Formula  Space group  Theory  Result
NaCuHfSeS2  Cmcm  r2SCAN  average Na Bader charge 0.88 e; average Cu Bader charge 0.36 e; average Hf Bader charge 2.18 e; average Se Bader charge -1.06 e; average S Bader charge -1.18 e
Rb4HfO4  P-1  r2SCAN  elastic stiffness C11 57.3 GPa; elastic stiffness C12 21.5 GPa; elastic stiffness C13 24.7 GPa; elastic stiffness C22 56.5 GPa; elastic stiffness C23 28.1 GPa; elastic stiffness C33 48.0 GPa
RbMnI2Br  I4cm  r2SCAN+U+rVV10  VB1–VB2 splitting in the spin channel of the VBM 0.03 eV
Ca2[B3O3(OH)6](OH)·3H2O  P-1  r2SCAN shifted to the HSE06 gap  n(589 nm, E nearly ⊥ ac) 1.56; refractive index at 589 nm for light polarized at 35° to a 1.57; refractive index n for 589 nm light polarised at 13° to the c axis 1.58
Pd6Au2Bi  C2/m  r2SCAN  real permittivity ε′ at 633 nm -12; imaginary permittivity ε″ at 633 nm 22
C11H21AuCl4N2  Cmc2_1  r2SCAN+rVV10  volume 10.5 Å3/atom
Y2RhSi3  P6_3/mmc  r2SCAN  lightness (L*) 75; color coordinate a* 2; CIELAB b* (+ yellow, − blue) 3; CIELAB chroma C* 4
V4W5Mo  P4/mmm  r2SCAN  unscreened plasma energy of the conduction electrons 6.98 eV; minimum unscreened plasma energy over polarizations 6.45 eV; lowest plasmon energy 16.18 eV; localised surface plasmon Q factor (−ε_1/ε_2) for 633 nm light 0.02; total solar absorptance of an opaque surface 35 %; luminous transmittance T_lum for a 10 nm thin film 18 %